Calculated properties

Na2MgSiO4 in C2221, #20 was studied in r2SCAN, where its density equals 2.646 g/cm³, its mean distance to the nearest neighbour equals 1.837 Å, its lattice constant a equals 7.573 Å, its lattice constant b equals 7.648 Å, its lattice constant c equals 7.035 Å and its mean distance from the Mg site to its 4 nearest neighbours equals 1.940 Å. HfZrTi2Se8 in Pm, #6 was studied in PBE, where its density equals 6.181 g/cm³, its mean distance to the nearest neighbour equals 2.633 Å, its lattice constant a equals 6.843 Å, its lattice constant b equals 3.866 Å, its lattice constant c equals 10.64 Å and its β of the conventional cell equals 107.9 °. WReO6 in P4/mbm, #127 was studied in PBEsol, where its density equals 7.173 g/cm³, its mean distance to the nearest neighbour equals 1.888 Å, its lattice constant a equals 5.335 Å, its lattice constant c equals 7.582 Å and its mean distance from the Re site to its 6 nearest neighbours equals 1.883 Å. L12 Fe3Ni was studied in PBEsol (remark: doubtful), where its density equals 8.657 g/cm³, its mean distance to the nearest neighbour equals 2.485 Å, its lattice constant a equals 3.514 Å and its mean distance from the Ni site to its 12 nearest neighbours equals 2.485 Å. In7P5As2 in Imm2, #44 (Imm2 order with 48% unlike pairs) was studied in PBEsol, where its density equals 5.022 g/cm³, its mean distance to the nearest neighbour equals 2.557 Å, its lattice constant a equals 4.202 Å, its lattice constant b equals 29.40 Å and its lattice constant c equals 5.934 Å. Within PBE, TlNbSi2 in P63mc, #186 is found to have a density of 7.201 g/cm³, a mean distance to the nearest neighbour of 2.603 Å, a lattice constant a of 3.512 Å, a lattice constant c of 15.26 Å and a mean distance from the Si site to its first shell of neighbours of 2.439 Å. Within PBEsol, HfZr2GeO8 in P-4m2, #115 is found to have a density of 7.194 g/cm³, a mean distance to the nearest neighbour of 2.008 Å, a lattice constant a of 3.513 Å, a lattice constant c of 10.51 Å and a mean distance from the Ge site to its 4 nearest neighbours of 1.965 Å. AlInO3 in P63/mmc, #194 was studied in PBE, where its density equals 5.603 g/cm³, its mean distance to the nearest neighbour equals 1.958 Å, its lattice constant a equals 3.286 Å, its lattice constant c equals 12.03 Å and its mean distance from the Al site to its 5 nearest neighbours equals 1.898 Å. Al4AsPSb2 in Pmm2, #25 (Pm order with 62% unlike pairs) was studied in PBE, where its density equals 3.656 g/cm³ and its mean distance to the nearest neighbour equals 2.510 Å. Within PBE, BiInO2S in I4mm, #107 is found to have a density of 7.473 g/cm³, a mean distance to the nearest neighbour of 2.412 Å, a lattice constant a of 3.778 Å, a lattice constant c of 12.07 Å and a mean distance from the S site to its 21 nearest neighbours of 3.495 Å. In the lab, PdBi (P63/mmc) shows a density of 11.88 g/cm³ (sobolevskite, X-ray density) and a = 4.23, c = 5.69 Å (sobolevskite). PdBi in P63/mmc was studied in PBE, where its density equals 11.27 g/cm³, its mean distance to the nearest neighbour equals 2.877 Å, its lattice constant a equals 4.309 Å, its lattice constant c equals 5.777 Å and its mean distance from the Pd site to its 8 nearest neighbours equals 2.880 Å. Sc2Mg in P63/mmc was studied in r2SCAN, where its density equals 2.613 g/cm³, its mean distance to the nearest neighbour equals 3.037 Å, its lattice constant a equals 5.105 Å, its lattice constant c equals 6.432 Å and its mean distance from the Mg site to its 11 nearest neighbours equals 3.220 Å. Within PBEsol, Ta3NbSe10 in Cm, #8 is found to have a density of 6.151 g/cm³, a mean distance to the nearest neighbour of 2.457 Å, a lattice constant a of 10.18 Å, a lattice constant b of 9.907 Å, a lattice constant c of 8.045 Å and a β of the conventional cell of 108.4 °. Within PBE, MgGe3Zn2O6 in P3m1, #156 is found to have a density of 4.137 g/cm³, a mean distance to the nearest neighbour of 2.000 Å, a lattice constant a of 3.295 Å, a lattice constant c of 20.02 Å and a mean distance from the Ge site to its 4 nearest neighbours of 2.382 Å. GeHfO4 in P21/m, #11 was studied in PBEsol, where its density equals 4.929 g/cm³, its mean distance to the nearest neighbour equals 1.829 Å, its lattice constant a equals 6.122 Å, its lattice constant b equals 3.893 Å, its lattice constant c equals 8.908 Å and its β of the conventional cell equals 90.10 °. Cr3FeSi4 in R3, #146 was studied in PBEsol, where its density equals 5.786 g/cm³, its mean distance to the nearest neighbour equals 2.291 Å, its lattice constant a equals 6.430 Å, its lattice constant c equals 7.796 Å and its mean distance from the Fe site to its 13 nearest neighbours equals 2.593 Å.